Calculated properties

We ran PET-MAD-S 1.6 (machine-learned potential) on rhombohedral As2GaIn4N3 (R3m) and found that its cell volume per atom is 19.2 Å^3/atom. We ran LDA on CaPtAs2O8 (C2/m) (remark: doubtful) and found that its me* is 1.57 m_e.